Calculated properties

rev-vdW-DF2 run on ScSb3Se4Te2 [Cm], -1% strain applied along the [010] axis finished: directionally averaged hole effective mass (harmonic mean) = 0.342 m₀, E(ε) − E(0) = 0.602 meV/atom, uniaxial stress (tension positive) = -0.651 GPa
r2SCANh run on Ga4Al2PSb5 [R3], (10-10) in-plane biaxial strain of -1.5% finished: calculated lowest direct band-gap energy E_dir = 0.731 eV
mBEEF run on CaLi [Pm-3m] finished: calculated band gap = 0.00 eV
rSCAN run on CuAl [Pm-3m], in the unit cell of NiAl finished: electronic DOS in a window of about ±0.2 eV centered on the Fermi energy = 0.254 states/eV per atom, average band velocity magnitude at E_F = 9.012 10⁵ m/s